Computed values

Q: What does unimolecular rate theory on r2SCAN-D4//PBE0-D3(BJ) give for gaseous SiH2Cl2 (10 Pa in N2 carrier gas at 100 Pa) (remark: the same calculation in ωB97M-V missed its lab check on main-group rates)?
A: The log10 of the total one-step unimolecular decomposition rate in s⁻¹ (100 °C) is -26.6, the log10 of the total one-step unimolecular decomposition rate in s⁻¹ (200 °C) is -18.2, the log10 of the total one-step unimolecular decomposition rate in s⁻¹ (300 °C) is -12.7, the log10 of the total one-step unimolecular decomposition rate in s⁻¹ (400 °C) is -8.9 and the temperature at which the total one-step unimolecular decomposition rate reaches 0.01 s⁻¹ is 730 °C.

Task: estimate the unimolecular rate theory on ωB97M-V//PBE0-D3(BJ) result for gaseous Al(C2H5)Cl2 (10 Pa in 100 Pa of N2) (remark: this method missed its lab check on main-group rates).
Answer: log10 of the total one-step unimolecular decomposition rate in s⁻¹ (100 °C) -9.7, log10 of the total one-step unimolecular decomposition rate in s⁻¹ (200 °C) -5.0, log10 of the total one-step unimolecular decomposition rate in s⁻¹ (300 °C) -1.9, log10 of the total one-step unimolecular decomposition rate in s⁻¹ (400 °C) 0.3 and temperature at which the total one-step unimolecular decomposition rate reaches 0.01 s⁻¹ 295 °C

Task: estimate the unimolecular rate theory on CCSD(T)//PBE0-D3(BJ) result for gaseous Ti(N(CH3)2)2Cl2 (10 Pa in N2 carrier gas at 100 Pa) (remark: the same calculation in ωB97M-V missed its lab check on main-group rates).
Answer: log10 of the total one-step unimolecular decomposition rate in s⁻¹ (100 °C) -12.3, log10 of the total one-step unimolecular decomposition rate in s⁻¹ (200 °C) -5.7, log10 of the total one-step unimolecular decomposition rate in s⁻¹ (300 °C) -2.2, log10 of the total one-step unimolecular decomposition rate in s⁻¹ (400 °C) 0.0 and temperature at which the total one-step unimolecular decomposition rate reaches 0.01 s⁻¹ 305 °C

Q: What does unimolecular rate theory on ωB97M-V//PBE0-D3(BJ) give for gaseous Al(N(CH3)2)2Cp (10 Pa in 100 Pa of N2) (remark: this method missed its lab check on main-group rates)?
A: The log10 of the total one-step unimolecular decomposition rate in s⁻¹ (100 °C) is -12.1, the log10 of the total one-step unimolecular decomposition rate in s⁻¹ (200 °C) is -6.8, the log10 of the total one-step unimolecular decomposition rate in s⁻¹ (300 °C) is -3.3, the log10 of the total one-step unimolecular decomposition rate in s⁻¹ (400 °C) is -0.8 and the temperature at which the total one-step unimolecular decomposition rate reaches 0.01 s⁻¹ is 345 °C.

Task: estimate the unimolecular rate theory on PBE0-D3(BJ) result for gaseous SiCl3OCH(CH2N(CH3)2)(CH3) (10 Pa in 100 Pa of N2) (remark: the same calculation in ωB97M-V missed its lab check on main-group rates; faster routes may be missing).
Answer: log10 of the total one-step unimolecular decomposition rate in s⁻¹ (100 °C) -17.1, log10 of the total one-step unimolecular decomposition rate in s⁻¹ (200 °C) -10.4, log10 of the total one-step unimolecular decomposition rate in s⁻¹ (300 °C) -6.1, log10 of the total one-step unimolecular decomposition rate in s⁻¹ (400 °C) -2.7 and temperature at which the total one-step unimolecular decomposition rate reaches 0.01 s⁻¹ 420 °C

Task: estimate the unimolecular rate theory on PBE0-D3(BJ) result for gaseous SiBr2(CH3)2 (10 Pa in N2 carrier gas at 100 Pa) (remark: the same calculation in ωB97M-V missed its lab check on main-group rates; faster routes may be missing).
Answer: log10 of the total one-step unimolecular decomposition rate in s⁻¹ (100 °C) -28.2, log10 of the total one-step unimolecular decomposition rate in s⁻¹ (200 °C) -19.2, log10 of the total one-step unimolecular decomposition rate in s⁻¹ (300 °C) -13.4, log10 of the total one-step unimolecular decomposition rate in s⁻¹ (400 °C) -9.2 and temperature at which the total one-step unimolecular decomposition rate reaches 0.01 s⁻¹ 650 °C

Task: estimate the unimolecular rate theory on ωB97M(2)//PBE0-D3(BJ) result for gaseous Hf(CH3)2Cp2 (10 Pa in N2 carrier gas at 100 Pa) (remark: the same calculation in ωB97M-V missed its lab check on main-group rates; faster routes may be missing).
Answer: log10 of the total one-step unimolecular decomposition rate in s⁻¹ (100 °C) -12.4, log10 of the total one-step unimolecular decomposition rate in s⁻¹ (200 °C) -7.1, log10 of the total one-step unimolecular decomposition rate in s⁻¹ (300 °C) -3.7, log10 of the total one-step unimolecular decomposition rate in s⁻¹ (400 °C) -1.3 and temperature at which the total one-step unimolecular decomposition rate reaches 0.01 s⁻¹ 370 °C

Task: estimate the unimolecular rate theory on PBE0-D3(BJ) result for gaseous Ti(CH3CH(CH3)O)4 (10 Pa in N2 carrier gas at 100 Pa) (remark: the same calculation in ωB97M-V missed its lab check on main-group rates).
Answer: log10 of the total one-step unimolecular decomposition rate in s⁻¹ (100 °C) -14.4, log10 of the total one-step unimolecular decomposition rate in s⁻¹ (200 °C) -8.4, log10 of the total one-step unimolecular decomposition rate in s⁻¹ (300 °C) -4.5, log10 of the total one-step unimolecular decomposition rate in s⁻¹ (400 °C) -1.8 and temperature at which the total one-step unimolecular decomposition rate reaches 0.01 s⁻¹ 390 °C